Computed values

We ran PBEsol in Quantum ESPRESSO on r2SCAN+rVV10 geometries on a shorted capacitor of tetragonal (P4mm) BaTiO3 (001) between LaO-ended LaNiO3(001) electrodes (17 cation planes thick, ending in TiO2, cubic perovskite LaNiO3 strained to fit the film, abrupt single-domain model) (remark: not checked against measurements; carriers spilled into the film in r2SCAN+rVV10, so barriers and fields reflect a pinned band edge, not the interface) and found that its electric field across the film thickness (negative when opposing the polarisation) is -2.7 MV/cm.
We ran TASK on r2SCAN+rVV10 geometries on a shorted FeCAP made of (001)-oriented Pca21 Hf<sub>0.5</sub>Zr<sub>0.5</sub>O<sub>2</sub> and Mo(110) electrodes (film 8 cation planes thick, ordered alloying, bcc Mo at the film's in-plane lattice constant, sharp monodomain, cubic fluorite reference for P, Al monolayer substituting the top electrode's film-side first plane, polarization pointing from the top interface toward the bottom) (remark: not checked against measurements; an electrode reconstructed) and found that its electric field across the film thickness (negative when opposing the polarisation) is 1.1 MV/cm.
We ran RPBE on r2SCAN+rVV10 geometries on a capacitor stack at 0 V (film: wurtzite Zn<sub>0.67</sub>Mg<sub>0.33</sub>O (0001), both electrodes: Re (0001)) (8 cation planes across the film, ordered cation sublattice with zigzag chains of the minority species, film's in-plane lattice imposed on hcp Re, no domain walls) (remark: not checked against measurements; an interface reacted; a band edge is near the Fermi level in r2SCAN+rVV10, so carriers may spill into the film) and found that its electric field across the film thickness (negative when opposing the polarisation) is 4.7 MV/cm.
We ran r2SCAN+rVV10 on ferroelectric orthorhombic (Pca2_1) Hf<sub>0.5</sub>Zr<sub>0.5</sub>O<sub>2</sub>(001) sandwiched between short-circuited Si-terminated MoSi<sub>2</sub>(001) electrodes (8 cation planes thick, ordered alloy, tetragonal MoSi2 strained to fit the film, abrupt single-domain model, polarization counted from cubic fluorite) (remark: not checked against measurements) and found that its electric field across the film thickness (negative when opposing the polarisation) is 5.5 MV/cm.